Computed values

DFT-PBEsol gives Cd2Zn4STe4Se (Cm, no. 8) a hole effective mass (harmonic mean over directions) of 0.179 m_e and a ΔH_mix relative to Cd2Zn4STe5 (Cm) and Cd2Zn4SSe5 (Cm) of 13.57 meV atom⁻¹.

DFT (LDA) predicts that LiFeCl4 (I-4, no. 82) has a hole effective mass (harmonic mean over directions) of 1.397 m_e and a largest local magnetic moment (spin contribution) of 3.735 Bohr magnetons.

mTASK predicts that KBaSb (P63/mmc, no. 194) has a hole effective mass (harmonic mean over directions) of 0.282 m_e.

SCAN+rVV10 predicts that Li2MgZnN2 (R3m, no. 160) has a hole effective mass (harmonic mean over directions) of 0.506 m_e.

r2SCAN+D3(BJ) predicts that MgCdZnSe3 (Imm2, no. 44) has a hole effective mass (harmonic mean over directions) of 0.392 m_e.

rVV10 predicts that a two-dimensional crystal of diphosphorus trisulfide (P2S3) (Pmn21, no. 31) (3-layer slab) has a hole effective mass (harmonic mean over directions) of 3.369 m_e.

DFT (r2SCAN) predicts that BaSrSnO4 (Cmc21, no. 36) (remark: doubtful) has a hole effective mass (harmonic mean over directions) of 1.976 m_e.

N12 gives CdGePAs (Cc, no. 9) (remark: doubtful: the gap is so narrow that the bands may be inverted) a hole effective mass (harmonic mean over directions) of 0.066 m_e.

LAK gives a sheet of CdAt2 (R-3m) (2 layers) a hole effective mass (harmonic mean over directions) of 0.533 m_e.

N12 gives Sr6IrRhC6P4N2 (Pm, no. 6) (remark: doubtful: the gap is so narrow that the bands may be inverted) a hole effective mass (harmonic mean over directions) of 1.298 m_e.

BEEF-vdW gives HfZrSe4I4 (P1, no. 1) a hole effective mass (harmonic mean over directions) of 1.394 m_e and a ΔH_mix relative to ZrSe2I2 (P-1) and HfSe2I2 (P-1) of 0.082 meV atom⁻¹.

rVV10 gives a two-dimensional crystal of bismuth(III) telluride (Bi2Te3) (Pnma, no. 62) (2-layer slab) a hole effective mass (harmonic mean over directions) of 0.647 m_e.

DFT-PBEsol predicts that zinc metasilicate (ZnSiO3) (Pnc2, no. 30) has a hole effective mass (harmonic mean over directions) of 1.802 m_e, a Hill shear modulus of 93.56 GPa, a polycrystalline Young's modulus (Hill) of 246.1 GPa, a Poisson's ratio (Voigt–Reuss–Hill average) of 0.315 and a polycrystalline longitudinal sound velocity of 8.003 km/s.

WC predicts that BeHg3S4 (I-42m, no. 121) has a hole effective mass (harmonic mean over directions) of 0.143 m_e.

PBEsol+D3 predicts that Ba2CaB2S6 (C2/m, no. 12) (remark: doubtful) has a hole effective mass (harmonic mean over directions) of 0.640 m_e.

DFT-PBEsol gives Mg2Cd4S5Te (Cm, no. 8) a hole effective mass (harmonic mean over directions) of 0.441 m_e.

PBEsol+U predicts that NbVO5 (P21/m, no. 11) has a hole effective mass (harmonic mean over directions) of 2.255 m_e.

LAK predicts that Mg4SeO3 (Pm-3m) has a hole effective mass (harmonic mean over directions) of 0.733 m_e and a median photon energy of the optical transitions of 9.287 eV.

mBEEF gives Zn2PBr (I-42d, no. 122) (remark: doubtful) a hole effective mass (harmonic mean over directions) of 0.841 m_e.

r2SCAN+D3(BJ) gives SnPt2Se6 (P-31m, no. 162) a hole effective mass (harmonic mean over directions) of 0.557 m_e, a Hill shear modulus of 17.64 GPa, a polycrystalline Young's modulus (Hill) of 45.34 GPa, a single-crystal elastic constant C11 of 137.3 GPa, a single-crystal elastic constant C12 of 37.85 GPa and a single-crystal elastic constant C13 of 15.14 GPa.

DFT-PBEsol predicts that CsRbAgAuSSe (P1) (remark: doubtful: it relaxed to a cell whose proportions differ from the given one's by over 8%) has a hole effective mass (harmonic mean over directions) of 0.457 m_e and a ΔH_mix relative to CsRbAg2SSe (Amm2) and CsRbAu2SSe (Amm2) of -8.662 meV atom⁻¹.

HISS predicts that Rb2PdF3Br (Amm2, no. 38) (remark: doubtful) has a hole effective mass (harmonic mean over directions) of 1.594 m_e.

HSE03 gives a two-dimensional crystal of InGaSe3 (C2/m, no. 12) (2-layer slab) (remark: doubtful) a hole effective mass (harmonic mean over directions) of 0.944 m_e.

DFT-PBEsol gives In3GaSe4Te4 (P1) a hole effective mass (harmonic mean over directions) of 0.258 m_e.